DFT results

compound  system  method  remark  formation energy at the electrode's Fermi level (against hcp Y and hcp Hf) [eV]
Y replacing Hf in the TiN(001)/m-HfO2(010)/TiN(001) stack with 3.7 additional O per square nanometre  interface 1, 2.8 Å from the electrode's outermost plane, site with 6 O neighbours, 9.4×10¹³ per cm²  HSE06  one site in one model; a hybrid's energy for a metal is a doubtful reference; not checked against measurements  -0.48